{"compound": "the reaction CH3C(CH3)NCHCH* → CH3C(CH3)N* + C2H2* on Al-terminated Ni2Al3(10-11)", "method": "r2SCAN+rVV10//rev-vdW-DF2", "remark": "not checked against measurements", "ΔE_r (each adsorbed species calculated separately) [eV]": -1.13}
{"compound": "the reaction CH3CH2I* → CH3CHI* + H* on Ru(0001) precovered with 0.6 cymene per nm²", "system": "1.59 nm² cell, cymene: p-cymene", "method": "r2SCAN+rVV10//rev-vdW-DF2", "remark": "not checked against measurements", "ΔE_r (each adsorbed species calculated separately) [eV]": 1.53}
{"compound": "H-covered AlN(000-1)", "system": "reaction GaCl3(g) + H* → GaCl2* + HCl(g) (exchange with a surface group; the molecule's Cl atom bonds to the surface group's H atom, and the rest of the molecule stays on the surface) at a surface N atom, H on three top atoms in four, 1.00 nm² cell", "method": "rev-vdW-DF2//r2SCAN+rVV10", "remark": "not checked against measurements", "reaction energy from separated reactants to separated products [eV]": -0.26}
{"compound": "*PH2 → *PH + *H on Mo5Si3(110) (Si-terminated)", "method": "r2SCAN+rVV10//rev-vdW-DF2", "remark": "not checked against measurements", "ΔE_r (each adsorbed species calculated separately) [eV]": 0.04}
{"compound": "amorphous WO3", "system": "reaction W-O + H2S → W-SH + H-O of one molecule with one W-O bond, at one 1.7 Å bond picked for a low product, with the attacked W bonded to 4 O, and the leaving O to 1 W", "method": "rev-vdW-DF2 on r2SCAN+rVV10 geometries", "remark": "the same calculation in r2SCAN+rVV10 missed its lab check on reaction energies; a learned potential made the glass; its cells are open ones, with large voids; the search is unsure in glasses with a metal; the attacked bond doesn't fully break", "ΔE_r with respect to the isolated gas molecule and the empty glass host (exothermic if < 0) [eV]": -0.89}
{"compound": "SiF2N(CH3)2* → N(CH3)2* + SiF2* on Si/Ti-terminated Ti5Si3(0001)", "method": "r2SCAN+rVV10//rev-vdW-DF2", "remark": "not checked against measurements; run without spin, with rev-vdW-DF2's change with spin added; the program warned about an electronic state", "ΔE_r (each adsorbed species calculated separately) [eV]": -0.01}
{"compound": "reaction Al(N(CH3)2)2Cl* → Al(N(CH3)2)Cl* + N(CH3)2* on Al-terminated D023-ZrAl3(110)", "method": "RPBE//rev-vdW-DF2", "remark": "this method puts whole depositions too far uphill", "ΔE_r (each adsorbed species calculated separately) [eV]": -0.46}
{"compound": "InN(0001) with H background coverage around the reaction site", "system": "reaction NH2* + H* → NH3(g) (recombinative desorption) at two neighbouring top atoms (In-NH2 and In-H), H on three top atoms in four, 1.30 nm² cell", "method": "r2SCAN+rVV10", "remark": "not checked against measurements; the surface rearranged as it relaxed", "overall reaction energy, products separated [eV]": 1.32}